Calculated properties

Task: estimate the r²SCAN+rVV10 result for Ni(001) on La2SiO5(−101) (X1 oxyorthosilicate structure).
Answer: separation between the metal and substrate slabs 1.63 Å

Q: What does r²SCAN+rVV10 give for Fm-3m Ag (100) deposited on P63mc BeO (11-20), coincidence cell 2?
A: The minimum atom–atom distance between film and substrate is 2.78 Å and the interfacial dipole is 0.742 eV.